Crystal  Case  Functional  Remark  E(s) − E(0) at s = 0.05 Å [meV per 8-atom cell]  E(s) − E(0) at s = 0.1 Å [meV per 8-atom cell]  E(s) − E(0) at s = 0.16 Å [meV per 8-atom cell]  E(s) − E(0) at s = 0.2 Å [meV per 8-atom cell]  E(s) − E(0) at s = 0.24 Å [meV per 8-atom cell]
one-monolayer-thick NbOI₂ nanosheet adopting the NbOI₂ structure type  at -1% biaxial strain, uniform polarization reversal at fixed lattice, s is the path length over all atoms  r2SCAN+rVV10  not checked against measurements  0.7  0.7  0.1  0.7  0.6